rev-vdW-DF2//r2SCAN+rVV10 predicts that methoxo(methyl)bis(methylcyclopentadienyl)hafnium adsorbed on a full inhibitor layer of trimethoxy(propyl)silane (bound by Si(nPr)(OMe)3 → SiC5H13O2* + CH2O* + ½ H2; 2.0 per nm²), less one molecule per cell, on bare tungsten(110) (1.48 nm² cell) (remark: not checked against measurements; the reference layer relaxed to a lower form) has a non-dissociative adsorption energy (negative if bound) of -1.55 eV. rev-vdW-DF2//r2SCAN+rVV10 predicts that methoxo(methyl)bis(methylcyclopentadienyl)hafnium adsorbed on SiOCH model surface of methylated a-SiO2 (2.8 Si-CH3/nm², 1.4 OH/nm²) (1.45 nm² cell) (remark: not checked against measurements; one patch of a glass that a learned potential made; the slab may have a lower form) has a non-dissociative adsorption energy (negative if bound) of -0.99 eV. ωB97M-V//r2SCAN+rVV10 predicts that tricarbonyl(trimethylenemethane)ruthenium adsorbed on a full inhibitor layer of butanoic acid (bound by nPrCOOH + NH2* → C4H7O2* + NH3; 4.3 per nm²) on amorphous Si3N4 with 4.3 NH2 and 4.3 NH per nm² (1.16 nm² cell) (remark: not checked against measurements; one patch of a glass that a learned potential made; the slab has a lower form) has a non-dissociative adsorption energy (negative if bound) of -0.62 eV. r2SCAN+rVV10 predicts that HfCl4 adsorbed on a full inhibitor layer of HCOOH (bound by HCOOH → CHO2* + ½ H2; 7.6 per nm²), less one molecule per cell, on bare ruthenium(0001) (1.57 nm² cell) (remark: not checked against measurements; the inhibitors move aside, over an unknown barrier) has a non-dissociative adsorption energy (negative if bound) of -2.11 eV.